{"formula": "uncoated AlN(101̄0) substrate", "case": "ordered monolayer of the carboxylic acid C7H6O2 (R-COOH → RCOO* + H*, R = phenyl, H* on a surface anion), surface density 3.24 molecules per nm², 1 in each cell", "xc": "rev-vdW-DF2", "mean count of surface attachment bonds [per molecule]": 2, "bond length ⟨r(O_mol–Al_surf)⟩ [Å]": 1.88}
{"formula": "Al₂O₃(0001) (α phase, clean surface)", "case": "surface O atom (bonded to 3 Al, and to Si of the adsorbate; 0.1 Å above the adsorbate-free surface's top heavy atom) beside intact adsorbed SiF2, 0.73 nm⁻² coverage", "xc": "r2SCAN on r2SCAN+rVV10 geometries", "remark": "partly dissociated, with a bond stretched by over 18%; at best metastable, as a reacted form is lower", "O Bader charge (ground state) [e]": -1.68, "O Bader charge (core-hole state, incl. hole charge) [e]": -0.98}
{"formula": "bare Mo(110)", "case": "band of the symmetric C-H stretch of CH3 bonded to Si (one mode per cell) at the reacting site before the step Cl* + SiMe3* → SiMe3Cl (earlier: SiMe3Cl dissociates at its bond to Cl), 1.1 nm² cell", "xc": "r2SCAN+rVV10", "remark": "not checked against measurements", "surface-normal component of the infrared intensity per cell [km/mol]": 8.0}
{"formula": "AcBbA BcCaB to AcBbA CaAbC sliding transition in a bilayer of α-In₂Se₃-type In₂S₃ with the fourfold sides facing", "case": "with -4% biaxial strain applied, stacking notation starts at the bottom, capitals mark anions", "xc": "rev-vdW-DF2", "remark": "not checked against measurements", "monolayer 2D elastic constant C11 [N/m]": 96.2, "monolayer 2D elastic constant C12 [N/m]": 42.9}
{"formula": "In-Zn-O in the amorphous phase (In:Zn at. ratio 2:1)", "case": "O atom (bonded to 2 In and 2 Zn; 2.76 Å from the defect) at interstitial H (charge -1; as H on metal; nearest metals Zn at 1.7 Å, In at 2.0 Å, Zn at 2.5 Å, In at 3.1 Å and In at 3.3 Å)", "xc": "r²SCAN", "remark": "not checked against measurements; a learned potential made the glass; usually not the lowest form at this charge; includes a lasting rearrangement of the glass; without the cell's charged background, about 0.2 eV higher per unit of positive charge; with the core hole its sign may differ", "O 1s binding energy shift in the initial-state approximation, relative to the O mean in the pristine film [eV]": 0.08, "O 1s BE shift (initial state only, same atom, defective minus pristine) [eV]": -0.06}
{"formula": "4H-silicon carbide", "case": "C–C complex (C_{Si}–Cᵢ), 4H polytype, charge +1, spin 1/2, on the quasi-cubic site of Si, about Cs symmetry, nucleus: C with 3 C at 1.40 to 1.52 Å, part of the defect and with the most spin", "xc": "HSE", "A(¹³C) principal value (smallest in magnitude) [MHz]": 45.4, "intermediate-magnitude principal value of the ¹³C hyperfine tensor [MHz]": 47.2, "principal ¹³C hyperfine coupling constant of largest magnitude [MHz]": 238, "core spin-polarisation contribution to the ¹³C Fermi contact term [MHz]": -76.0}
{"formula": "reaction of WOCl₃F with HF to form WOCl₂F₂ and HCl in the gas phase", "xc": "CCSD(T)//ωB97X-D3(BJ)", "remark": "the same calculation in ωB97M-V missed its lab check on transition metals' reaction enthalpies", "enthalpy of reaction at 298 K [kJ mol⁻¹]": -22.3}
{"formula": "Ni-terminated δ-Ni₂Si(100) with Zr substituted for one Ni atom 4.4 Å below the surface", "case": "b < a < c setting", "xc": "rev-vdW-DF2", "remark": "this method missed its lab check on pure metals; the clean slab may be magnetic", "substitution energy of Zr for Ni relative to solid Zr and ferromagnetic bulk Ni [eV]": 0.57}
{"formula": "In-Ga-O in the amorphous phase (In:Ga at. ratio 1:1)", "case": "O atom (bonded to 3 Ga; 3.12 Å from the defect) at interstitial H (charge +1; as a hydroxyl; nearest metals Ga at 2.4 Å, In at 2.6 Å, In at 2.6 Å, In at 2.7 Å and In at 2.9 Å)", "xc": "r²SCAN", "remark": "not checked against measurements; a learned potential made the glass; without the cell's charged background, about 0.2 eV higher per unit of positive charge; with the core hole its sign may differ", "O 1s binding energy shift in the initial-state approximation, relative to the O mean in the pristine film [eV]": 0.23, "O 1s BE shift (initial state only, same atom, defective minus pristine) [eV]": 0.11}
{"formula": "Zr-site P in amorphous ZrB₂", "case": "arithmetic mean over sites", "xc": "r²SCAN", "remark": "not checked against measurements; a learned potential made the glass; some hops differ from the host atom's; sites were chosen for an easy hop of the host's atom", "vacancy binding energy, Eb, with a neighbouring Zr vacancy (positive if attractive) [eV]": 0.32, "vacancy-mechanism activation energy referenced to Zr self-diffusion, ΔEm − Eb with Eb positive for attraction [eV]": -1.06}
{"formula": "vapor-phase conversion of PtHCl(CO)₂ and SiH₄ into PtH₂(CO)₂ and SiH₃Cl by exchange of ligands", "xc": "ωB97M-V//ωB97X-D3(BJ)", "κ_Eck at 100 °C for the highest-lying TS": 1, "κ_Eck at 200 °C for the highest-lying TS": 1, "κ_Eck at 300 °C for the highest-lying TS": 1, "κ_Eck at 400 °C for the highest-lying TS": 1}
{"formula": "ZB gallium arsenide", "case": "As–H complex (As_{Ga}–Hᵢ), spin state with total moment 0 μB for defect charge +1 and 1 μB for defect charge 0, metastable form of the defect at charge +1", "xc": "HSE", "remark": "one charge is never the lowest (negative U); such values missed their lab check", "luminescence band width at 0 K for capture of an electron by the defect with charge +1 [eV]": 0.13, "0 K emission peak width (FWHM) for capture of a VBM hole by the 0 charge state [eV]": 0.12}
{"formula": "Ga-Zn-O in the amorphous phase (Ga:Zn at. ratio 1:2)", "case": "O atom (bonded to 4 Zn; 3.27 Å from the defect) at interstitial H (charge +1; as a hydroxyl; nearest metals Zn at 2.4 Å, Zn at 2.4 Å, Zn at 2.4 Å, Ga at 2.6 Å and Zn at 2.8 Å)", "xc": "LAK on r2SCAN geometries", "remark": "such values missed their lab check; a learned potential made the glass; includes a lasting rearrangement of the glass", "¹⁷O quadrupole coupling constant (C_Q) [MHz]": -2.02}
{"formula": "hydroxylated h-La₂O₃(0001) with 10.0 OH nm⁻²", "case": "surface O atom (bonded to H and 2 La, and to Hf of the adsorbate; 0.2 Å above the adsorbate-free surface's top heavy atom) beside the adsorbed product of the step O-Hf(NEtMe)3* + H2O → O-Hf(NEtMe)2(OH)* + HNEtMe (earlier: Hf(NEtMe)4 binds at O-H and loses NEtMe as HNEtMe), 0.83 nm⁻² coverage", "xc": "r2SCAN ΔSCF on r2SCAN+rVV10 geometries", "remark": "its lab check passed, but had no case like this; one of several forms of this termination; the surface is metastable, as it has a lower form; the substrate's O line converged slowly; the product may have lower forms", "initial-state contribution to the substrate-referenced oxygen 1s binding-energy shift [eV]": 1.69}
{"formula": "zircon-type hafnium silicate", "case": "La–P complex (La_{Hf}–P_{Si}), charge +1, spin 1/2, about C2v symmetry, nucleus: Hf with 8 O at 2.08 to 2.34 Å, 2.15 Å from the atom with the most spin, mean of 2 alike", "xc": "HSE", "Voronoi spin population of the atom [electrons]": -0.010, "integrated s spin density inside the atomic PAW sphere [electrons]": -0.001, "p-projected spin magnetization within the atom's PAW sphere [electrons]": 0.001, "d-orbital spin population in the atom's PAW sphere [electrons]": -0.012}
{"formula": "amorphous mixed oxide of indium, gallium and zinc in the atomic proportions 1:1:2", "case": "Ga atom (neighbours O at 1.82, 1.85 and 1.86 Å; nearest metal Ga at 3.04 Å; 1.89 Å from the defect) with the most spin in its sphere at an O vacancy with one H 2.2 Å away (charge 0; as H on metal; the missing O was bonded to 2 Ga and 1 Zn; the metals nearest to the vacant site are Ga at 1.9 Å, Zn at 2.5 Å, Ga at 2.7 Å, Zn at 3.1 Å and Zn at 3.2 Å)", "xc": "r²SCAN", "remark": "not checked against measurements; a learned potential made the glass; this method's Ga and In couplings were 30 to 70% too small in two measured radicals; the isotropic part lacks core polarization; this form is never the stable one in HSE06", "⁶⁹Ga isotropic hyperfine coupling constant [MHz]": 2074, "smallest-magnitude ⁶⁹Ga A-tensor principal value [MHz]": 2000, "principal ⁶⁹Ga HFCC (middle in magnitude) [MHz]": 2001, "largest-magnitude ⁶⁹Ga A-tensor principal component [MHz]": 2221}
{"formula": "TaIr", "sg": "Pmma", "case": "(001) top surface, current along [010], single crystal with fully diffuse surfaces", "xc": "PBEsol + a Boltzmann size-effect model", "remark": "not checked against measurements; its bulk resistivity comes from a calculation that missed its lab check; the lattice has imaginary phonons at 295 K in one or more functionals", "ρ_film (5 nm, 295 K) [μΩ·cm]": 30.1, "ρ_film (10 nm, 295 K) [μΩ·cm]": 27.7, "ρ_film (20 nm, 295 K) [μΩ·cm]": 26.4}
{"formula": "Al vacancy near the Si₃N₄/Al₀.₂₅Ga₀.₇₅N interface, polar faces of Al₀.₂₅Ga₀.₇₅N", "case": "5.8 Å into the Al₀.₂₅Ga₀.₇₅N from interface 1, the metal face, (0001), of Al₀.₂₅Ga₀.₇₅N against Si₃N₄, site bonded to 4 N", "xc": "HISS", "remark": "one site in one model; a metastable level in HSE06; the defect moves or rebonds away from this site; a broken-symmetry spin state; the same calculation in HSE06 missed its lab check", "Et − Ev (+2/+1), Al₀.₂₅Ga₀.₇₅N [eV]": 0.49}
{"formula": "nickel substituting for tungsten next to one hydrogen adatom in free-standing monolayer 2H-WS₂", "xc": "dielectric-dependent range-separated hybrid r2SCAN", "remark": "such values missed their lab check", "(-/2-) CTL above the VBM [eV]": 3.01, "(-/2-) CTL below the CBM [eV]": -0.08, "position of the -1/-2 defect transition level relative to E_vac [eV]": -3.42}
{"formula": "H/Si₀.₅Ge₀.₅(100)-(2×1) with two H per dimer, one on each atom", "case": "Ga atom (in C2H6Ga; bonded to 2 C, and to Si of the surface) of the adsorbed product of the step Si-H* + GaMe3 → Si-GaMe2* + CH4, 0.82 nm⁻² coverage", "xc": "PBEsol ΔSCF on r2SCAN+rVV10 geometries", "remark": "its lab check passed, but had no case like this; one random arrangement of the alloy; its calibration, in a metal, may not carry over; the product may have lower forms", "Ga 2p3/2 core ionization energy (relative to the vacuum level of the surface with no adsorbate, calibrated using one experimental peak) [eV]": 1121.58}
{"formula": "SiO₂(101) (α-cristobalite, single SiOH: 4.9 nm⁻²)", "case": "Sb atom (in Cl2Sb; bonded to 2 Cl, and to O of the surface) of the adsorbed product of the step O-H* + SbCl3 → O-SbCl2* + HCl, 0.61 nm⁻² coverage", "xc": "r2SCAN on r2SCAN+rVV10 geometries", "remark": "the product may have lower forms", "Sb Bader charge (ground state) [e]": 1.84}
{"formula": "β-silicon nitride", "case": "P–vacancy complex (P_{Si}–V_{N}), at the N site with 3 Si neighbors (average distance 1.74 Å), spin moment 1 μB in the +1 charge state and 0 μB in the 0 charge state", "xc": "HSE", "remark": "one charge is never the lowest (negative U)", "(+/0) CTL above the VBM [eV]": 1.48, "(+/0) CTL below the CBM [eV]": 4.29}
{"formula": "cubic nickel disilicide", "sg": "Fm3̄m, cubic", "case": "Be incorporated on the Si sublattice (Be_{Si}), chemical potentials bounded by the elemental phases or spontaneous vacancy formation, competing compounds not considered", "xc": "PBEsol on r2SCAN geometries", "remark": "not checked against measurements", "dissolution energy of Be from bulk Be (Ni-rich) [eV]": -1.10, "dissolution energy of Be from bulk Be (Si-rich) [eV]": -0.42}
{"formula": "the reaction Ti(CH3)2Cp2(g) + 1/2 Si2Cl6(g) + 11/2 H2(g) → TiSi(s) + 6 C2H4(g) + 3 HCl(g)", "xc": "CCSD(T) with measured sublimation enthalpies and rev-vdW-DF2's formation energy of the solid", "heat of reaction at 298 K (ΔH) [eV]": 3.23}